DFT results

Compound & Functional & Remark & Result \\
\hline
ScPd$_{3}$(111) (Pm$\bar{3}$m) grown on aluminum carbide (0001) (R$\bar{3}$m) & r2SCAN+rVV10 & this method failed a lab check: work of separation & work of separation 1.89 J/m² \\
Pm-3m HfIr3(100) on P-4m2 CdZnTe2(001) [zincblende (100)] & r2SCAN+rVV10 with HSE06 band edges & this method failed a lab check: a barrier's change between two metals on one substrate & electron Schottky barrier 1.05 eV; hole Schottky barrier 0.48 eV \\